Calculated properties

According to HSE12s, TaTi5 (No. 189) (+2.4% [0001] uniaxial strain, lateral dimensions fixed) has a calculated bandgap energy of 0.00 eV.
According to r2SCAN+D3(BJ), Hf2S4SnTe2 (No. 156) ((0001) in-plane biaxial strain of -1.6%) has a calculated bandgap energy of 0.00 eV.
According to TASK, LiNbIrAl (P42/mmc) has a calculated bandgap energy of 0.00 eV.
According to r2SCAN+rVV10, C14H16Cu2N8S4 (No. 2) (at 2 GPa) has a calculated bandgap energy of 0.74 eV.
At the r2SCAN meta-GGA level, ScPt2Ga (Cmcm) shows a calculated bandgap energy of 0.00 eV.
According to HSE06 hybrid DFT, BrI3Na2Sn (No. 107) (at 1.5 GPa) has a calculated bandgap energy of 0.97 eV.
According to HSE06 hybrid DFT, AgLaZn2 (No. 225) (at the lattice parameters of ZrAgZn2) has a calculated bandgap energy of 0.00 eV.
According to DFT (PBEsol), Ga2RuZr6 (No. 189) has a calculated bandgap energy of 0.00 eV.